## (101)-oriented alpha-cristobalite SiO2 with a silanol number of 4.9 OH/nm2 (all single silanols), reaction O-W(NtBu)2(NMe2)* + H2O2 → O-W(NtBu)2(OOH)* + HNMe2 (co-reactant's ligand exchange; following O-H* + W(NtBu)2(NMe2)2 → O-W(NtBu)2(NMe2)* + HNMe2; the grafted W is bonded to one O of the surface), simulation box cross-sectional area: 1.63 nm2
transition-state theory on rev-vdW-DF2//r2SCAN+rVV10 results
remark: r2SCAN+rVV10 missed its lab check on barriers; the products lie above the transition state
log10 of the barrier-crossing rate in s⁻¹ per vacant site from the gas phase at 100 °C and 1 Torr: 3.1
log10 of the barrier-crossing rate in s⁻¹ per vacant site from the gas phase at 200 °C and 1 Torr: 2.4
log10 of the barrier-crossing rate in s⁻¹ per vacant site from the gas phase at 300 °C and 1 Torr: 1.9
log10 of the barrier-crossing rate in s⁻¹ per vacant site from the gas phase at 400 °C and 1 Torr: 1.6
log_10 k(100 °C) for barrier crossing by the adsorbed reactant (k in s⁻¹): 5.9
log_10 k(200 °C) for barrier crossing by the adsorbed reactant (k in s⁻¹): 7.1